compound & space group & case & theory & remark & result & expt. \\
\hline
cubic gallium arsenide & - & vanadium on the Ga site, 1 in every 16 substituted & r²SCAN & - & net spin moment of the cell 2 μB; largest spin moment on one atom 1.948 μB & - \\
Y4InSnC2 & P-6m2 & neutral Sn interstitial, 32-atom cell, from the pure elements & HSE06 & doubtful: it includes the strain energy of another functional's geometry & defect formation energy -0.72 eV & - \\
AgAl3 & P4/nmm & - & optB86b-vdW & - & calculated band gap 0.00 eV & - \\
SnCoMn2 & F-43m & Ti on the Mn site (next to 4 Mn and 4 Sn), 1 in every 16 substituted & HSE06 & doubtful: it includes the strain energy of another functional's geometry & substitution energy -0.03 eV & - \\
B3 beryllium selenide & - & - & LDA & - & calculated widest gap near the Fermi level 2.483 eV; calculated gap between filled and empty levels 2.483 eV & band gap 4.3 eV (adamantine, 300 K) \\
Sr3Ag2In9 & C2/m & - & HSE06 & - & density of states within about 0.4 eV of the Fermi level 0.228 states/eV per atom & - \\
BiAg4Sb & F-43m & neutral Ag-site vacancy, 24-atom simulation cell & r2SCAN+SOC & - & density of states within about 0.4 eV of the Fermi level 0.394 states/eV per atom & - \\
Al2RhRu2Nb & P4mm & Ag on the Ru site (14-fold site), 1 in every 8 substituted & r2SCAN+rVV10 & - & density of states within about 0.4 eV of the Fermi level 0.522 states/eV per atom & - \\